| Formula | System | Functional | Remark | Result |
|---|---|---|---|---|
| bare W(110) slab | reaction C2F3O* + H2O → C2HF3O + OH* at a full inhibitor layer of CF3COOH (bound by CF3COOH → C2OF3* + O* + ½ H2; 3.4 per nm²), slab cell with a surface area of 1.48 nm² | rev-vdW-DF2//r²SCAN+rVV10 | r2SCAN+rVV10 missed its lab check on layers' densities and losses | activation barrier (from the adsorbed state) 0.82 eV; transition-state energy (relative to the separated reactants) 0.04 eV; reaction energy (from the separated reactants to the adsorbed products) -0.54 eV; reaction energy (from the separated reactants to the separated products) 0.65 eV; reaction energy (from the separated reactants to the separated products, with the surface annealed) 0.54 eV; desorption energy of the gaseous product 1.19 eV |
| amorphous Si2N2O with surface coverages of 1.7 nm⁻² for NH2, 3.4 nm⁻² for OH and 3.4 nm⁻² for NH | bis(cyclopentadienyl)ruthenium adsorbed, slab cell with a surface area of 1.18 nm² | transition-state theory on rev-vdW-DF2//r²SCAN+rVV10 | not checked against measurements; one patch of a glass that a learned potential made; the slab has a lower form | Arrhenius activation energy of molecular desorption (250 °C) 0.56 eV; log10 of the rate constant of molecular desorption in s⁻¹ (150 °C) 9.8; log10 of the rate constant of molecular desorption in s⁻¹ (250 °C) 11.1; log10 of the rate constant of molecular desorption in s⁻¹ (350 °C) 12.0; log10 of the rate constant of molecular desorption in s⁻¹ (450 °C) 12.6 |
| bare Ru(0001) | RuO4 adsorbed on a full inhibitor layer of octylphosphonic acid (bound by OctPO3H2 → PC8H18O3* + ½ H2; 5.7 per nm²), 1.57 nm² cell, gas at 10 Pa | transition-state theory on optB88-vdW//r²SCAN+rVV10 | not checked against measurements; with estimated vibrations | log10 of the equilibrium fractional coverage by the intact molecule, ignoring reactions (250 °C) -3.0 |
| OH-terminated amorphous Al2O3 (7.2 OH nm⁻²) | diethylzinc adsorbed on a full inhibitor layer of aniline (bound by aniline + OH* → C6H6N* + H2O; 4.5 per nm²), less one molecule per cell,, slab cell with a surface area of 1.11 nm² | HSE06-D3(BJ)//r²SCAN+rVV10 | not checked against measurements; crowded by its periodic images; one patch of a glass that a learned potential made; the slab has a lower form | molecular adsorption energy (negative if bound) -0.63 eV |
| OH-terminated amorphous SiO2 (4.1 OH nm⁻²) | reaction RuCpEt(CO)2 → Ru(C5H5)Et(CO)* + CO (RuCpEt(CO)2 = dicarbonyl(cyclopentadienyl)(ethyl)ruthenium) at a full inhibitor layer of acetic acid (bound by AcOH + OH* → C2H3O2* + H2O; 3.4 per nm²), surface cell area 1.45 nm², p = 10 Pa | transition-state theory on rev-vdW-DF2//r²SCAN+rVV10 | not checked against measurements; one patch of a glass that a learned potential made; the separated products may be too high; the slab has a lower form; with estimated vibrations | Arrhenius activation energy of desorption of the gaseous product (250 °C) 0.18 eV; log10 of the rate constant of desorption of the gaseous product in s⁻¹ (250 °C) 12.6 |
| OH-terminated amorphous HfO2 (6.7 OH nm⁻²) | reaction [C6H6N]* + Hf(NO3)4 → NO3* + [C6H6N]Hf(NO3)3 at a full inhibitor layer of aniline (bound by aniline + OH* → C6H6N* + H2O; 4.2 per nm²), less one molecule per cell,, slab cell with a surface area of 1.19 nm² | rev-vdW-DF2//r²SCAN+rVV10 | not checked against measurements; from a constrained structure, not a true saddle; one patch of a glass that a learned potential made | transition-state energy (relative to the separated reactants) 0.39 eV; activation barrier (from the adsorbed state) 1.00 eV |
| native cobalt oxide, modelled as wurtzite CoO(0001) with 5.7 bridging OH/nm² | reaction O-[C3H9Si]* + Ru(EtCp)2 → O-Ru(EtCp)* + [C3H9Si]EtCp (Ru(EtCp)2 = bis(ethylcyclopentadienyl)ruthenium) at a full inhibitor layer of (dimethylamino)trimethylsilane (bound by SiMe3(NMe2) + H* → SiC3H9* + C2H7N; 2.8 per nm²), surface cell area 1.40 nm², p = 10 Pa | transition-state theory on r²SCAN+rVV10 | not checked against measurements; from a constrained structure, not a true saddle; the final products' energy is unknown; with estimated vibrations | log10 of the net rate per site in s⁻¹, ignoring competing reactions (150 °C) -69.0; log10 of the net rate per site in s⁻¹, ignoring competing reactions (250 °C) -56.0; log10 of the net rate per site in s⁻¹, ignoring competing reactions (350 °C) -47.2 |
| Si0.5Ge0.5(100)-2×1 surface with one chlorine atom bonded to each end of every dimer | reaction Cl* + SiH3Cl → H* + SiH2Cl2, surface cell area 1.22 nm², p = 10 Pa | transition-state theory on optB88-vdW//r²SCAN+rVV10 | r2SCAN+rVV10 missed its lab check on sticking probabilities; one random arrangement of the alloy | log10 of the net rate per site in s⁻¹, ignoring competing reactions (150 °C) -13.4; log10 of the net rate per site in s⁻¹, ignoring competing reactions (250 °C) -10.7; log10 of the net rate per site in s⁻¹, ignoring competing reactions (350 °C) -8.9; log10 of the net rate per site in s⁻¹, ignoring competing reactions (450 °C) -7.6 |